First-principles data

Formula, Functional, Remark, Hole barrier from the film into the substrate [eV], Electron barrier from the substrate into the film [eV]
Gd₂Sn₂O₇(110) (Fd3̄m)/PbSe(110) (Fm3̄m) heterostructure, r2SCAN+rVV10 with HSE06 band edges, 4f levels left out, -2.52, 1.72
Pm-3m LaAlO3(110) on Ia-3 Y2O3(110), r2SCAN+rVV10 with HSE06 band edges, -, -0.148, -0.958